At the GGA-PBEsol level, S in fcc Ir (at the Σ3 (112)[1-10] STGB) (areal solute density 1.38 atoms/nm²) (remark: the same calculation in r2SCAN missed its lab check) shows a strongest-binding-site segregation energy, relative to the most stable site in bulk Ir (negative if bound) of -1.12 eV.